Compound, Space group, Functional, Electron band mass [m₀]
InAsS₄, I4̄, TASK, 1.01